{"formula": "amorphous InGaZnO4", "case": "Zn atom (bonded to 4 O; 2.67 Å from the defect) at an O vacancy holding two H (charge +2; as one H on metal and a hydroxyl; the missing O was bonded to 3 In and 1 Zn; nearest metals In at 2.0 Å, In at 2.3 Å, In at 2.4 Å, Zn at 2.4 Å and Zn at 3.0 Å)", "xc": "LAK on r2SCAN geometries", "remark": "such values missed their lab check; a learned potential made the glass; the sign means little, as η is near 1", "C_Q(⁶⁷Zn) [MHz]": 15.1}